| crystal | theory | remark | 0 K thermochemical threshold energy [eV] |
|---|---|---|---|
| dissociative attachment process e + BH2(OH) → H + BH(OH)⁻ in the gas phase | r2SCAN-D4//ωB97X-D3(BJ) | not checked against measurements | 4.31 |
| process e⁻ + ZrCl2(OH) → ZrCl2⁻ + OH (DEA, gas phase) | ωB97M-V//ωB97X-D3(BJ) | not checked against measurements | 4.15 |
| the gas-phase dissociative electron attachment e⁻ + GaMe3(OMe2) → GaMe2(OMe2) + CH3⁻ | PBE0-D3(BJ)//ωB97X-D3(BJ) | not checked against measurements | 3.29 |
| electron-impact dissociative attachment of SF5 gas forming SF4 and F⁻ | CCSD(T)//ωB97X-D3(BJ) | not checked against measurements | -1.73 |
| the gas-phase dissociative ionization e⁻ + SbH2(vinyl) → SbH2 + C2H3⁺ + 2 e⁻ | ωB97M-V//ωB97X-D3(BJ) | not checked against measurements | 11.18 |
| gas-phase ion-pair dissociation e⁻ + MnOBr → MnO⁺ + Br⁻ + e⁻ | CCSD(T)//ωB97X-D3(BJ) | not checked against measurements | 8.51 |
| the gas-phase dissociative ionization e⁻ + AlCl2(NEt2) → AlCl(NEt2) + Cl⁺ + 2 e⁻ | B2GP-PLYP-D3(BJ)//ωB97X-D3(BJ) | not checked against measurements | 17.95 |
| gas-phase ion-pair formation e⁻ + SeMeBr → SeMe⁺ + Br⁻ + e⁻ | B2GP-PLYP-D3(BJ)//ωB97X-D3(BJ) | not checked against measurements | 7.71 |
| dissociative electron attachment to gas-phase Ag(NH3) giving Ag⁻ + NH3 | PBE0-D3(BJ)//ωB97X-D3(BJ) | not checked against measurements | -0.88 |
| gas-phase dissociative ionization e⁻ + InMe2(OCH2CF3) → InMe(OCH2CF3)⁺ + CH3 + 2 e⁻ | PBE0-D3(BJ)//ωB97X-D3(BJ) | not checked against measurements | 9.17 |
| gas-phase electron-impact dissociative ionization MoS2 + e⁻ → S⁺ + MoS + 2e⁻ | ωB97M-V//ωB97X-D3(BJ) | not checked against measurements | 14.87 |
| the gas-phase dissociative electron attachment e⁻ + AlH(OH) → AlH⁻ + OH | CCSD(T)//ωB97X-D3(BJ) | not checked against measurements | 3.81 |